Calculated properties

LiPbI3 (R-3), ion: I, by: vacancy, directions: 1 by r²SCAN+rVV10 (on a learned potential's structures, which DFT didn't relax again where its forces were small, with any size correction from that potential's own relaxations) -> migration barrier for I by vacancies along the easiest path 0.41 eV
PbCd2I6 (R-3), ion: I, by: vacancy, directions: 1 by r²SCAN+rVV10 (on a learned potential's structures, which DFT didn't relax again where its forces were small, with any size correction from that potential's own relaxations) -> migration barrier for I by vacancies along the easiest path 0.44 eV